{"formula": "VMo2AlN4 (vanadium molybdenum aluminum nitride)", "sg": "No. 156", "xc": "DFT (r2SCAN)", "average volume per atom [Å^3/atom]": 11.2}
{"formula": "Zr2TiPt3GeSi2", "sg": "No. 44", "case": "+1.5% [010]/[001] shear strain", "xc": "DFT (PBEsol)", "remark": "without LO-TO splitting", "highest phonon wavenumber at q = 0 (without LO–TO splitting) [1/cm]": 337}
{"formula": "LiRbK2OI2", "sg": "No. 107", "xc": "hybrid DFT (HSE06)", "calculated density [g/cm3]": 2.948, "mean nearest-neighbour (NN) spacing [angstrom]": 2.707, "a [angstrom]": 5.358, "lattice parameter c [angstrom]": 17.28, "average distance from the Li site to its first coordination shell [angstrom]": 1.721}
{"formula": "Rh2ZnAl intermetallic", "sg": "No. 123", "xc": "AM05", "remark": "without LO-TO splitting", "highest phonon wavenumber at q = 0 (without LO–TO splitting) [1/cm]": 352}
{"formula": "CaSrF2 (calcium strontium fluoride)", "sg": "No. 166", "xc": "sX-LDA", "DOS near EF (about ±0.2 eV) [states/eV per atom]": 0.395, "Fermi-surface average of vF [10⁵ m/s]": 2.874}
{"formula": "TiAs (titanium arsenide)", "sg": "No. 187", "case": "(0001) biaxial strain, ε = -1%", "xc": "HSE12s", "average volume per atom [Å^3/atom]": 17.0}
{"formula": "ScAgO (scandium silver oxide)", "sg": "No. 129", "case": "at the lattice parameters of LuAgO", "xc": "PBEsol+U", "DOS near EF (about ±0.2 eV) [states/eV per atom]": 0.304}
{"formula": "BaLaNO", "sg": "R3m", "xc": "AM05", "E_f [eV per atom]": -2.10}
{"formula": "CaCuSi3 (calcium copper silicide)", "sg": "No. 107", "xc": "WC", "average volume per atom [Å^3/atom]": 16.8}
{"formula": "ScAu2Sn intermetallic", "sg": "No. 139", "xc": "rev-vdW-DF2", "DOS near EF (about ±0.2 eV) [states/eV per atom]": 0.364, "Fermi-surface average of vF [10⁵ m/s]": 8.808}
{"formula": "VWCu2", "sg": "Cmmm", "xc": "hybrid DFT (HSE06)", "average volume per atom [Å^3/atom]": 13.2}
{"formula": "TaSi3CGe3", "sg": "Pmm2", "xc": "DFT (PBEsol)", "calculated bandgap energy [eV]": 0.00}